First-principles data

compound, system, method, remark, isotropic N-14 hyperfine coupling of the atom with the most spin (charge state 0) [MHz]
N_O defect near the interface between amorphous SiO₂ and the amorphous InGaZnO₄ beneath it, "mixed Ga/In/Zn coordination (1/1/1), 6.5 Å inside a-InGaZnO₄ from interface 1", HSE06, one site in one model; this method missed its lab check, 28.5
an Al vacancy near the interface of Al2O3 on Al0.25Ga0.75N(0001), "0.8 Å into the Al0.25Ga0.75N from interface 1, the Ga face, (0001), of Al0.25Ga0.75N against Al2O3, at a site bonded to 3 N + 1 O", HSE06, one site in one model; a broken-symmetry spin state; this method missed its lab check, 32.7